Computed values

cubic CoSi2 (Fm-3m), substrate-free layer, 3.07 nm thick, parallel to the (111) plane, 30 atomic layers, both faces Si-terminated and cut 0.77 Å above the next Co layer, with 8.2 N atoms/nm² adsorbed in an ordered layer on the top face, 300 K, current along [10-1] by PBEsol on rescaled r2SCAN geometries (remark: not checked against measurements) → ballistic electrical conductance per unit transverse length 27.6 G₀/nm, ballistic Landauer conductance per cross-sectional area G/A 0.698 ×10¹⁵ S/m², ballistic conductance per unit area normalised by its bulk value 0.868, electrical conductivity normalized to the bulk value for the same constant relaxation time 0.659, G_bal/G_bal,clean along the same crystal direction 0.922